crystal; space group; case; method; remark; result
PdAuZn; I4mm, no. 107; gold-197 Mössbauer spectra; r2SCAN meta-GGA; -; "ΔEQ(Au) -0.33 mm/s; gold electric field gradient (Vzz) -3.11 ×10²¹ V/m²; ηQ(Au) 0.00"
M-type lutetium tantalate; C2/c, no. 15; O vacancy (V_O), on the 8f position with (x, y, z) = (0.25, 0.47, 0.22); HSE06 hybrid DFT; -; "(−1/−2) thermodynamic transition level above the valence band edge 5.56 eV; (−1/−2) thermodynamic transition level below the conduction band edge 0.16 eV"
Cs2CuCl3F; Immm, no. 71; -; r2SCAN+rVV10 shifted to the HSE06 gap; -; V-number 7.1
BaCaGaF7; P2/c; holes; r2SCAN + spin-orbit coupling; The holes are so heavy that they may hop rather than move in bands, which the calculation assumes; "300 K Seebeck coefficient when doped to 1e+18 carriers per cubic centimeter 743 μV/K; 300 K Seebeck coefficient when doped to 1e+19 carriers per cubic centimeter 544 μV/K; 300 K Seebeck coefficient when doped to 1e+20 carriers per cubic centimeter 345 μV/K; 300 K Seebeck coefficient when doped to 1e+21 carriers per cubic centimeter 141 μV/K"
Cu3TaTeS3; R3m; -; GW (G0W0 from r2SCAN); -; calculated bandgap 2.65 eV
ScHfIrAu; P4mm, no. 99; gold-197 Mössbauer spectra; r2SCAN meta-GGA; -; "ΔEQ(Au) 0.15 mm/s; gold electric field gradient (Vzz) 1.41 ×10²¹ V/m²; ηQ(Au) 0.00"
Cmcm Gd3NbO7(100) on Cc Cu2GeS3(010); -; -; r2SCAN+rVV10 with HSE06 band edges; 4f levels left out; "valence band step from Cu2GeS3 to Gd3NbO7 -2.70 eV; conduction band step from Cu2GeS3 to Gd3NbO7 0.33 eV"
amorphous Fe71B21Si8; -; -; r2SCAN meta-GGA; a learned potential made the glass; E 165.370 GPa
Cd4ZnO5; I4, no. 79; -; r2SCAN meta-GGA; -; "square root of the per-axis mean-square displacement (MSD) of Cd at 298 K 0.078 angstrom; square root of the per-axis mean-square displacement (MSD) of Zn at 298 K 0.095 angstrom; square root of the per-axis mean-square displacement (MSD) of O at 298 K 0.095 angstrom"
a-Se84S9Sb7; -; -; r2SCAN meta-GGA; -; DC dielectric constant 8.452
Cu2CrTe4; I-42m, no. 121; -; r2SCAN+rVV10; -; "u_rms of Cu along c at 298 K 0.146 angstrom; root-mean-square displacement of copper perpendicular to the c axis at 298 K 0.126 angstrom; u_rms of Cr along c at 298 K 0.125 angstrom; root-mean-square displacement of chromium perpendicular to the c axis at 298 K 0.106 angstrom; u_rms of Te along c at 298 K 0.136 angstrom; root-mean-square displacement of tellurium perpendicular to the c axis at 298 K 0.134 angstrom"
K3Eu(PO4)2; P2_1/m, no. 11; absolute temperature 300 K; r2SCAN meta-GGA; -; heat-capacity-weighted anharmonic linewidth-to-frequency ratio in percent 3.1
Ag2HgAuI6; P1, no. 1; gold-197 Mössbauer spectra; r2SCAN+rVV10; -; "ΔEQ(Au) -1.56 mm/s; gold electric field gradient (Vzz) -13.8 ×10²¹ V/m²; ηQ(Au) 0.66"
tetragonal BaZrN2(001)/orthorhombic PdSe2(001); -; -; r2SCAN+rVV10 with HSE06 band edges; -; conduction band step from PdSe2 to BaZrN2 1.51 eV
Ni2Pd6Au; C2/m, no. 12; gold-197 Mössbauer spectra; r2SCAN meta-GGA; -; "ΔEQ(Au) 0.30 mm/s; gold electric field gradient (Vzz) 2.65 ×10²¹ V/m²; ηQ(Au) 0.58"
CoNi2RhIr; P2_1/m, no. 11; -; r2SCAN meta-GGA; -; "iridium electric field gradient (Vzz) 4.76 ×10²¹ V/m²; ηQ(Ir) 0.20; Ir quadrupolar coupling constant CQ (absolute value) 93.9 MHz; highest zero-field quadrupole resonance frequency of the Ir nuclei 47.3 MHz"
Ti4ZnBi2; I4/mcm; -; r2SCAN meta-GGA; -; "Curie temperature TC 279 K; molecular-field ordering temperature 424 K; Weiss temperature 424 K"
eulytine-type Bi4Ge3O12(100)/orthorhombic GeAsSe(001); -; -; r2SCAN+rVV10 with HSE06 band edges; this method missed its lab check; conduction band step from GeAsSe to Bi4Ge3O12 0.61 eV
TiNiIrZn; I-4m2, no. 119; -; r2SCAN meta-GGA; -; nickel electric field gradient (Vzz) -0.13 ×10²¹ V/m²
monolayer PbI2 on NiSi2(110); -; -; r2SCAN+rVV10 with HSE06 band edges; this method failed a lab check: a barrier's change between two contacts, against spectra; Schottky barrier to the conduction band 0.179 eV
Rb2SrMnBr6; Fm-3m, no. 225; -; r2SCAN + spin-orbit coupling; -; "Mn orbital moment for magnetization along [1 1 −1] 0.012 μ_B; Mn orbital moment for magnetization along [1 −1 0] 0.012 μ_B"
BaCa2RhO5; Immm, no. 71; -; r2SCAN shifted to the HSE06 gap; -; refractive index n (λ = 589 nm) 1.80
Sc2ZrZn3; P-3m1, no. 164; -; r2SCAN meta-GGA; The state that began with all its spins parallel has lost its moments, and lies 11 meV per spin above this order in r2SCAN, which is far less than parallel spins do in the model. So its spins don't follow the model, and none of these values can be relied on; Weiss temperature -107 K
Nb2P4O15; P2_1, no. 4; holes; r2SCAN + spin-orbit coupling; The holes are so heavy that they may hop rather than move in bands, which the calculation assumes; largest ratio of power factor to scattering time at 600 K 1.9 ×10¹⁰ W/(m K² s)
Rb2OsO2Cl4; I4/mmm; 189Os Mössbauer spectrum; r2SCAN+rVV10; -; "quadrupole coupling eQV_zz at the Os site -48.48 mm/s; osmium electric field gradient (Vzz) -68.1 ×10²¹ V/m²; ηQ(Os) 0.00"
FrNpBr6; R-3m; -; r2SCAN+rVV10; -; total magnetic moment per atom 0.00 μB/atom
film of skutterudite IrSb3(110) on trigonal CaZn2P2(10-11); -; -; r2SCAN+rVV10; -; "work of separation (WoS) 1.20 J/m²; potential step due to the interface dipole 0.39 eV"
Bi12SnO20; I23, no. 197; O-site Cl (Cl_O), 8c site (0.19, 0.19, 0.19); r2SCAN with HSE06 band edges; -; (+1/−1) thermodynamic transition level below the conduction band edge 0.40 eV
double perovskite La2ZnPtO6; -; La-site Zr (Zr_La); r2SCAN with HSE06 band edges; further charges may be stable; "(+1/−1) thermodynamic transition level above the valence band edge 2.56 eV; (+1/−1) thermodynamic transition level below the conduction band edge 0.79 eV"
Ba2AuGaN; P21/m; -; r2SCAN+rVV10; -; "gold electric field gradient (Vzz) 37.1 ×10²¹ V/m²; ηQ(Au) 0.16; Au quadrupolar coupling constant CQ (absolute value) 491 MHz; highest zero-field quadrupole resonance frequency of the Au nuclei 246 MHz"
AcMg2Au; Cmcm, no. 63; gold-197 Mössbauer spectra; r2SCAN meta-GGA; -; "ΔEQ(Au) 2.85 mm/s; gold electric field gradient (Vzz) 26.8 ×10²¹ V/m²; ηQ(Au) 0.18"
LaAu2Al; Pnma, no. 62; gold-197 Mössbauer spectra; r2SCAN meta-GGA; -; "ΔEQ(Au) -2.26 mm/s; gold electric field gradient (Vzz) -19.7 ×10²¹ V/m²; ηQ(Au) 0.72"